{"compound": "fcc Cu Σ11 (113)[1-10] symmetric tilt GB with Mo at the boundary", "system": "solute coverage 1.18 atoms/nm²", "method": "RPBE", "remark": "the same calculation in r2SCAN missed its lab check", "most negative segregation energy among the sites, from the most stable site in bulk Cu (negative = attractive) [eV]": -0.12}